Q: What does DD-PBE0 on HSE06 geometries give for a Sb-vacancy complex (V_Si–Sb_Si) in silicon-I (charge 0, spin 1/2, about Cs symmetry, nucleus: Si with 4 Si at 2.35 to 2.36 Å, 3.83 Å from the atom with the most spin, mean of 2 alike) (remark: the ground state is unsure)?
A: The net spin within the atom's Voronoi cell is 0.035 electrons.

Task: estimate the PBE0-D3(BJ)//ωB97X-D3(BJ) result for the gas-phase ion-pair formation e⁻ + BMe2(iPr) → BMe(iPr)⁺ + CH3⁻ + e⁻ (remark: not checked against measurements).
Answer: thermochemical onset at 0 K 10.24 eV

Q: What does r2SCAN+rVV10 give for the reaction Si-O + HF → Si-F + H-O of one molecule with one Si-O bond in organosilicate glass (SiCOH) with 25% of its bridges as Si-CH₂-Si (Si₃₂C₁₆O₄₈H₃₂ model) (in the activated complex for reaction at Si in 4-fold O coordination, cleaving a typical 1.63 Å bond to O that links 2 Si at an angle of 128°) (remark: the glass is a bond-switching model)?
A: The imaginary frequency ν‡ with the rest of the glass network frozen is 316 cm-1, the r(Si_attacked–O_leaving) is 1.80 angstrom, the d(Si–F) between the attacked atom and the F from the molecule is 1.95 angstrom, the d(F_molecule–H_transferred) is 1.30 angstrom and the d(O_leaving–H_transferred) is 1.09 angstrom.

Task: estimate the r2SCAN ΔSCF on r2SCAN+rVV10 geometries result for a Si atom (in C3H7Cl2Si; bonded to C and 2 Cl, and to O of the surface) of the adsorbed product of the step O-H* + Si(nPr)Cl3 → O-Si(nPr)Cl2* + HCl on hydroxylated α-Al₂O₃(0001) surface with 15.3 bridging OH groups per nm² (at a coverage of 0.73/nm²) (remark: its lab check passed, but had no case like this; the product may have lower forms).
Answer: Si 2p3/2 binding energy (referenced to the vacuum level of the adsorbate-free surface, calibrated to one measured line) 106.57 eV

Q: What does LDA on r2SCAN+rVV10 geometries give for (Y_Hf, V_O) defect pair at the 180° domain wall parallel to (010) in the polar orthorhombic Pca2₁ phase of HfO₂ (tetragonal mode preserved across the wall, polar layers in registry, charge state +1, defect pair at (0, 0, 0) and (0.25, -0.25, 0.25) in the nonpolar parent cell, 3-fold coordinated O site, one pair per 53 Å² of wall, wall motion with O remaining inside its cation tetrahedron) (remark: not checked against measurements; the wall slides freely from some places; uncorrected for its images' field, which can attract the wall)?
A: The ΔE_barrier for the DW to pass the defect, overall, easier direction is 0.722 eV and the ΔE_barrier for the DW to pass the defect, overall, harder direction is 0.908 eV.

Q: What does RPBE give for the hop of a host Si atom into an adjacent Si vacancy in hexagonal VSi₂ (vanadium disilicide) (P6₂22) (d = 2.47 Å, Δ(x, y, z) = (0.33, 0.16, 0.33) in fractional coordinates) (remark: not checked against measurements)?
A: The migration barrier is 0.69 eV.

Task: estimate the r2SCAN+rVV10 result for tetragonal (P42/nmc) ZrO2 with Ce on 37.5% of the cation sites (stress-free, one quasi-random Zr20Ce12O64 cell).
Answer: average Bader charge per Ce atom 2.41 e, average Bader charge per Zr atom 2.69 e and average Bader charge per O atom -1.29 e

Task: estimate the PBE0-D3(BJ)//ωB97X-D3(BJ) result for the I⁻ + Fe(CO)₂⁺ ion-pair channel of gas-phase FeI(CO)₂ under electron impact (remark: not checked against measurements).
Answer: thermochemical onset at 0 K 6.53 eV

Q: What does LAK on r2SCAN geometries give for an In atom (neighbours O at 2.08, 2.15, 2.17, 2.19, 2.21 and 2.28 Å; nearest metal Ga at 3.00 Å; 4.9 Å from the defect) at an O vacancy (charge +1; the missing O was bonded to 1 In, 1 Ga and 1 Zn; nearest metals Ga at 1.9 Å, In at 2.1 Å, Zn at 2.1 Å, Zn at 3.4 Å and Ga at 3.5 Å) in amorphous indium gallium zinc oxide with an atomic ratio of In:Ga:Zn = 1:2:1 (remark: not checked against measurements; a learned potential made the glass; the isotropic part lacks core polarization; this form is never the stable one in HSE06)?
A: The ¹¹⁵In isotropic hyperfine coupling constant is 96.0 MHz, the ¹¹⁵In hyperfine interaction along the principal axis of weakest coupling is 90.0 MHz, the intermediate-magnitude principal value of the ¹¹⁵In hyperfine tensor is 91.0 MHz and the largest-magnitude principal value of the ¹¹⁵In hyperfine tensor is 106 MHz.

Task: estimate the r2SCAN-D4//ωB97X-D3(BJ) result for the gas-phase ion-pair formation e⁻ + NEtMe → CH3NCHCH3⁺ + H⁻ + e⁻ (parent molecule: ethylmethylaminyl radical) (remark: not checked against measurements).
Answer: thermochemical onset at 0 K 9.15 eV

Q: What does r2SCAN with semicore states give for a Zn atom (bonded to 4 O at 1.86 to 2.05 Å) in amorphous indium gallium zinc oxide with an atomic ratio of In:Ga:Zn = 4:2:3 (melt-quench model no. 4, without defects) (remark: such values missed their lab check; a learned potential made the glass)?
A: The ⁶⁷Zn C_Q is -24.3 MHz.

Q: What does r2SCAN-D4//ωB97X-D3(BJ) give for the gas-phase dissociative ionization e⁻ + PO(OMe) → PO⁺ + OCH3 + 2 e⁻ (remark: not checked against measurements)?
A: The thermochemical onset at 0 K is 12.73 eV.

Q: What does r²SCAN give for an O atom (bonded to 1 In, 1 Ga and 1 Zn at 1.81 to 2.12 Å) in amorphous indium gallium zinc oxide with an atomic ratio of In:Ga:Zn = 2:2:1 (melt-quench model no. 3, without defects) (remark: such values missed their lab check; a learned potential made the glass)?
A: The nuclear quadrupole coupling constant C_Q of ¹⁷O is 4.97 MHz and the EFG tensor asymmetry is 0.89.

Task: estimate the HISS result for F-decorated O vacancy near the interface of amorphous SiO₂ on amorphous InGaZnO₄ (interface model 2) (in the amorphous SiO₂, 1.8 Å away from interface 2) (remark: one site in one model; shallow levels aren't counted).
Answer: stable charge q between the valence and conduction band edges of a-InGaZnO₄ 1 e

Task: estimate the ωB97M-V/SMD//B3LYP-D4 with no outer waters result for aqueous-phase [Au(SO₄)(H₂O)]− (linear, singlet, ligand bound by 1 sulfuryl O; ligand, in any protonation state: sulfate).
Answer: Wiberg bond order from Au to the ligand's sulfuryl O 0.40 and Au–O(water) Wiberg bond order 0.29

Task: estimate the r²SCAN result for an In atom (neighbours O at 2.10, 2.12, 2.13, 2.15, 2.33 and 2.51 Å; nearest metal Ga at 3.09 Å; 3.2 Å from the defect) at interstitial H (charge +1; as a hydroxyl; nearest metals Ga at 2.4 Å, In at 2.6 Å, In at 2.6 Å, In at 2.9 Å and Ga at 3.2 Å) in amorphous In-Ga-Zn oxide (In:Ga:Zn = 4:1:1) (remark: not checked against measurements; a learned potential made the glass; without the cell's charged background, about 0.2 eV higher per unit of positive charge; with the core hole its sign may differ).
Answer: initial-state In 1s core-level binding energy shift relative to the In average in the defect-free film 0.21 eV and initial-state In 1s core-level shift (CLS) from the same atom's binding energy in the pristine structure 0.32 eV

Q: What does LDA on PBEsol geometries give for randomly placed Al atoms on Ta sites in TaC (Fm-3m) (12.0 per 100 lattice sites, or 24% of the Ta sites)?
A: The electronic density of states at the Fermi energy, N(E_F) is 0.25 states/(eV atom).

Task: estimate the r2SCAN + transition-state theory result for H_i in a-In-Ga-Zn-O (In:Ga:Zn = 1:4:1) (remark: a learned potential made the glass; the activation energy is too high, to judge by measurements).
Answer: inter-sample standard deviation of the diffusivity activation energy, charge state +1, between 100 and 400 °C 0.14 eV

Task: estimate the RPBE//rev-vdW-DF2 result for the reaction SiH3CH3* → SiH2CH3* + H* on Ni-terminated δ-Ni2Si(100) (axes b < a < c) (remark: it probably has a faster way to split).
Answer: activation barrier relative to the adsorbed reactant 0.17 eV and E_a,app (from the gas-phase reactant) -0.87 eV

Q: What does r2SCAN+rVV10//rev-vdW-DF2 give for cyclo[C(C(CH3)2)CHCHC(CH3)(O)CHCH] adsorbed on Ru(10-11) (remark: the same calculation in rev-vdW-DF2 missed its lab check)?
A: The formation energy E_f with respect to gaseous CH₄, H₂O and H₂ is 7.08 eV.

Task: estimate the r2SCAN+rVV10 result for the reaction Si-C + H2O → Si-OH + H-C of one molecule with one Si-C bond in amorphous SiBCN (hydrogen content 8 at.%, cell composition Si₂₈B₂₄N₅₄C₈H₁₀) (attack at Si with 2 N and 2 C nearest neighbors, breaking a typical 2.01 Å bond to C, which has 4 Si neighbors and bond angles of 91°, 115° and 117° with that bond) (remark: the glass is a bond-switching model; this glass's gap and easiest reactions may be those of defects).
Answer: ΔE_ZPE (free gas + empty glass → pre-reactive complex) 0.13 eV

Task: estimate the ωB97M-V//ωB97X-D3(BJ) result for the dissociation of an isolated YH₂(OH) molecule into YH(OH) and H⁻ upon capture of a free electron (remark: not checked against measurements).
Answer: thermochemical onset at 0 K 2.33 eV

Task: estimate the HSE06 (partly with r2SCAN force constants) + T-matrix and Boltzmann transport result for a Ti atom occupying an In lattice site in rhombohedral ZnInGaO₄ (indium gallium zinc oxide) (R3m) (ordered approximant, net defect charge +1 e, 1×10²⁶ defects/m³, e-ph scattering omitted) (remark: the same calculation in r2SCAN missed its lab check on dopants that give free carriers; the defect's scattering is probably a little low; the change in the bonds probably reaches beyond the atoms calculated; the real, disordered material conducts heat much less well).
Answer: in-plane (⊥ c) lattice thermal conductivity at 300 K 24.6 W/m·K and κ_L ∥ c at 300 K 18.1 W/m·K

Q: What does rev-vdW-DF2 give for Al in place of one Rh atom 3.7 Å below the Rh(100) surface (remark: this method missed its lab check on pure metals)?
A: The formation energy of substitutional Al on the Rh site (referenced to the elemental solids) is -1.65 eV.